Formula; Symmetry; Functional; Average B-site bond length (6 nearest neighbors) [Å]
ScBN2; P2/m; r2SCAN; 1.950
Zr4CB3; P2/m; r2SCAN; 2.444